Computed values

amorphous Ga-Zn oxide (Ga:Zn = 5:1), Ga atom (bonded to 4 O; 3.05 Å from the defect) at interstitial H (charge +1; as a hydroxyl; nearest metals Ga at 2.4 Å, Ga at 2.5 Å, Ga at 2.5 Å, Zn at 3.0 Å and Ga at 3.1 Å) | r2SCAN (remark: such values missed their lab check; a learned potential made the glass) | ⁷¹Ga NMR quadrupolar coupling parameter C_Q -11.6 MHz | η_Q 0.87
fluorinated (-111) facet of m-HfO2 (θ_F = 18.3 nm⁻²), Si atom (bonded to 3 H and Si; 2.2 Å above the adsorbate-free surface's top heavy atom) of intact adsorbed Si2H6, coverage = 0.76/nm2 | r2SCAN on r2SCAN+rVV10 geometries (remark: the surface is metastable, as it has a lower form) | initial-state Bader charge of Si (no core hole) 2.21 e | final-state partial charge on Si from Bader analysis, including the charge of the core hole 0.82 e | increase in the adsorbate's Bader electron population with the core hole (an overestimate of the charge transfer) 0.07
hexagonal La2O3 (P-3m1), Al on La's site, charge -1, spin 1/2, about Cs symmetry, nucleus: La with 7 O at 2.35 to 2.70 Å, 8.62 Å from the atom with the most spin | HSE06 (remark: the cell is far too small for this state) | integrated spin magnetization in the atom's Voronoi volume 0.003 electrons | d contribution to the site's PAW-sphere spin magnetisation 0.002 electrons | f-electron spin density integrated over the atomic PAW sphere 0.001 electrons
amorphous phase of In-Ga-Zn-O with 10:1:1 cation stoichiometry, In atom (bonded to 6 O at 2.04 to 2.53 Å), sample 5, generated by quenching, no defect introduced | HSE06 on r2SCAN geometries (remark: such values missed their lab check, which had only other elements; a learned potential made the glass) | C_Q (e²qQ/h) of ¹¹⁵In -331 MHz
Ge(100)-(2×1), with one OH and one H on each dimer, and every OH on the same side of the row, surface Ge atom (bonded to O and 2 Ge, and to O of the adsorbate; 1.6 Å below the adsorbate-free surface's top heavy atom) beside reacted RuO4 (turned into HO4Ru (with H from the slab, on Ge)), coverage 0.78 per nm² | r2SCAN ΔSCF on r2SCAN+rVV10 geometries (remark: its lab check passed, but had no case like this; a 3p hole stands in for the 3d one; other products may be lower) | E_B(Ge 3d5/2) (adsorbate-free surface E_vac = 0, calibrated to one experimental line) 34.87 eV | ΔE_B(Ge 3d5/2) relative to the substrate line 1.02 eV | Ge 3d5/2 initial-state shift vs. the substrate line 0.51 eV | core-hole screening contribution to the Ge 3d5/2 BE shift relative to the substrate signal 0.51 eV
(11-20) face of 4H-SiC, initially bare, after uptake of 3.7 I per square nanometre, removal of one surface atom as SiI(g), surface unit cell of 1.07 nm² | rev-vdW-DF2//r2SCAN+rVV10 (remark: not checked against measurements; an upper bound) | lowest removal energy found among the sites, with any ligands supplied by the surface 8.06 eV
bare rutile SnO2(110), ordered monolayer of the alcohol C10H5F17O (R-OH → RO* + H*, R = 1H,1H,2H,2H-perfluorodecyl, H* on a surface anion), 3.11 molecules per nm², 2 per cell | optB88-vdW on rev-vdW-DF2 geometries (remark: not checked against measurements; sensitive to the slab's thickness) | energy of reaction per attached molecule starting from the unfunctionalised substrate and the gas (negative if downhill) -2.87 eV
cubic gallium phosphide, Pt-for-Ga substitution (Pt_Ga), charge +1, spin 1, about Cs symmetry, nucleus: P with 4 Ga at 2.36 Å, 5.95 Å from the atom with the most spin, mean of 2 alike | PBEsol on HSE06 geometries (remark: the ground state is unsure; the isotropic part lacks core polarization; in a test radical the isotropic part was over 25% off the all-electron value) | isotropic hfcc a(³¹P) 25.6 MHz | axial hyperfine parameter b of phosphorus-31 (with A∥ = a + 2b) 5.03 MHz